DFT results

## YMnAu₄, (110) thin film, approx. thickness 8 Å, Ag instead of the outermost Au
AM05 results
remark: doubtful
spin polarization near the Fermi level: -18.07 %

## FeZn₂ [I4/mmm, tetragonal], (110) surface plane, 7.3 Å thick layer
r2SCAN results
remark: doubtful
spin polarization near the Fermi level: -49.38 %

## EuPdGe3 [I4mm], (100) surface, 8.9 Å film
r2SCAN results
remark: doubtful
spin polarization near the Fermi level: 55.58 %

## BiNiF₆ [R3̄, rhombohedral], Zn atom occupying a Ni lattice site (Zn_Ni), 1 in every 4 substituted
HSE06 results
remark: doubtful
spin polarization near the Fermi level: 15.50 %
total spin moment m_s of the cell: 2 Bohr magnetons

## spinel MgV₂O₄, Ca atom occupying a vanadium lattice site (Ca_V), dopant: Ca, 25%
r2SCAN results
remark: not the ground state
spin polarization near the Fermi level: 99.99 %
total spin moment m_s of the cell: 5 Bohr magnetons
largest atomic spin magnetic moment: 1.386 Bohr magnetons

## CoSeBr [Pmmn, orthorhombic], free-standing 2D crystal, 1-layer
r2SCAN results
remark: doubtful
spin polarization near the Fermi level: 34.25 %

## DyFe₄Cu₃O₁₂ [Im3̄, cubic], Re atom occupying a Fe lattice site (Re_Fe), 1 in every 8 substituted
HSE06 results
spin polarization near the Fermi level: -99.79 %
largest atomic spin magnetic moment: 4.950 Bohr magnetons

## CuAl₂O₄ spinel, Re atom occupying an Al lattice site (Re_Al), 1 in every 8 substituted
PBEsol results
spin polarization near the Fermi level: -6.31 %

## Mo₄Ni₃ [Cmmm, orthorhombic], Cr atom occupying a Mo lattice site (Cr_Mo) (15-fold site), 1 in every 16 substituted
HSE06 results
spin polarization near the Fermi level: 12.53 %
total spin moment m_s of the cell: 12.04 Bohr magnetons
largest atomic spin magnetic moment: 3.407 Bohr magnetons

## Cr3GaC [Cmcm], neutral N interstitial, 30-atom cell
PBEsol results
spin polarization near the Fermi level: -0.13 %

## MnFe₂Co [Pmm2, orthorhombic], (110) surface plane, 10.2 Å thick layer
PBEsol results
remark: doubtful
spin polarization near the Fermi level: 13.14 %

## Li6FeCl8 [Fm-3m]
SCAN+rVV10 results
spin polarization near the Fermi level: -100 %
largest atomic spin magnetic moment: 3.600 Bohr magnetons